DFT results

## F/Si(100) at a coverage of 3.4 nm⁻² (substrate initially bare with p(2×2) buckled dimers), recoil ejection of SiF from the surface, 8.549 eV center-of-mass recoil of SiF along the outward normal, with its Si atom 1.52 Å below the highest atom and 3 Si-Si bonds to the substrate, cell area 1.18 nm², T = 0 K, one trajectory
r²SCAN molecular dynamics results
change in SiF height from 0 to 108.12 fs: 3.53 Å
change in SiF height from 0 to 137.54 fs: 4.01 Å
change in SiF height from 0 to 176.77 fs: 4.54 Å